Calculated properties

doubly H-occupied O vacancy in low-density a-InGaZnO₄, ρ = 4.75 g cm⁻³, mean of the values at the individual sites | DD-PBE0 (remark: a learned potential made the glass; not checked against measurements) | lowest single-hop barrier (charge 0, H moves among the metals): 0.69 eV